Calculated properties

V2Mn4Ga3 [P-3m1]; DFT (r2SCAN); ρλ along the worst axis 87.9 ×10⁻¹⁶ Ω m²
Ta3V4Sn [P4/mmm]; DFT (r2SCAN); ρλ along the worst axis 36.3 ×10⁻¹⁶ Ω m²
SrPd2SnSi [P4/nmm]; DFT (r2SCAN); ρλ along the worst axis 43.3 ×10⁻¹⁶ Ω m²
TaV2Al4 [I4/mmm]; DFT (r2SCAN); ρλ along the worst axis 29.4 ×10⁻¹⁶ Ω m²
YSc2Te [Cmcm]; r²SCAN+rVV10; ρλ along the worst axis 66.5 ×10⁻¹⁶ Ω m²; spin polarization P of the electric current 35 %
Pt2CuGe4 [R-3m]; DFT (r2SCAN); ρλ along the worst axis 16.8 ×10⁻¹⁶ Ω m²
AmCdBi2 [I4/mmm]; r²SCAN+rVV10; ρλ along the worst axis 92.8 ×10⁻¹⁶ Ω m²
ZrTa8Nb2 [C2/m]; DFT (r2SCAN); ρλ along the worst axis 8.06 ×10⁻¹⁶ Ω m²
Sc4C2PS [P-6m2]; DFT (r2SCAN); ρλ along the worst axis 934 ×10⁻¹⁶ Ω m²
SrLaGe3 [Cmcm]; DFT (r2SCAN); ρλ along the worst axis 45.4 ×10⁻¹⁶ Ω m²
Mg3NiSi3 [C2/m]; DFT (r2SCAN); ρλ along the worst axis 26.5 ×10⁻¹⁶ Ω m²
CaAu7In2Si2 [C2/m]; DFT (r2SCAN); ρλ along the worst axis 23.4 ×10⁻¹⁶ Ω m²